AgAlSn in F-43m
functional: r2SCAN+rVV10
energy of formation: 0.11 eV per atom

SrSnF6 in Fm-3m
functional: HSE06
energy of formation: -3.22 eV per atom